Calculated properties

Crystal	Symmetry	Theory	Eg (HSE06, freestanding monolayer) [eV]
β′-As2Te3	P21/m	the single-layer tool (HSE06, on r2SCAN+D4's structure)	1.15
AlSi12C12NH	P-3m1	the single-layer tool (HSE06, on r2SCAN+rVV10's structure)	0.90
Bi2MgO6	P-31m	the single-layer tool (HSE06, on r2SCAN+rVV10's structure)	2.93
Sr6Pb12(OH)4S15Br2	C2/m	HSE06	1.44
CaZnPbAs2	P-3m1	HSE06	1.31
Cu3Ga7Al4(NH3)4Te2Se16	C2	HSE06	1.11
CuGaSe2	P2/m	HSE06	1.88
Ir9(NH3)2(AsS)9	P21	HSE06	1.05
RuIr8(NH3)2(AsS)8(S2)	P21/c	HSE06	0.86
Tl2Ge6S7	Cm	HSE06	0.58
Pb2Bi2Cu2O4TeSe	Pmma	the single-layer tool (HSE06, on r2SCAN+rVV10's structure)	1.08